Calculated properties

According to LAK on r2SCAN geometries, a Zn atom (neighbours O at 1.87, 1.92 and 2.01 Å; H at 1.65 Å; nearest metal Zn at 2.87 Å; 1.65 Å from the defect) at an O vacancy holding two H (charge 0; as two H on metals; the missing O was bonded to 2 In, 1 Ga and 1 Zn; nearest metals Ga at 1.7 Å, Zn at 2.0 Å, In at 2.2 Å, In at 2.6 Å and Zn at 3.3 Å) in non-crystalline InGaZnO₄ formed by cooling at 3 kelvin per picosecond (remark: such values missed their lab check; a learned potential made the glass) has a zinc-67 quadrupolar coupling C_Q of -22.1 MHz and a quadrupolar asymmetry of 0.76.